DFT results

Within r2SCAN+rVV10, a 4-atom Ti cluster on monolayer MoTe2 (lowest form found, unreacted with the surface) (remark: this method missed its lab check; rests on an intact structure that is metastable against reacting with the surface) is found to have an Eb/n relative to isolated adatoms (positive = attractive) of 0.98 eV, an E_detach (one atom to an isolated adatom) of 1.45 eV, an excess energy per atom relative to the bulk metal of 2.08 eV, an average binding energy per atom of the supported cluster, free-atom reference (positive = bound) of 2.80 eV and an energy required to break up into separate 2- and 2-atom clusters on the surface of 2.36 eV. a 3-atom Fe nanocluster on a single-layer 1T-HfS2 nanosheet (most stable structure located, not reacted with the substrate) was studied in PBEsol (remark: the same calculation in r2SCAN+rVV10 missed its lab check; a much lower form may have been missed; the heaped form may be barely stable, or a saddle), where its Eb/n relative to isolated adatoms (positive = attractive) equals -0.31 eV, its excess energy per atom relative to the bulk metal equals 1.29 eV and its average binding energy per atom of the supported cluster, free-atom reference (positive = bound) equals 4.36 eV.